| Crystal | Space group | Functional | Elastic constant C11 [GPa] | Elastic constant C12 [GPa] | Elastic constant C44 [GPa] |
|---|---|---|---|---|---|
| ZrTaCo4 | F-43m | r²SCAN | 282 | 158 | 95.2 |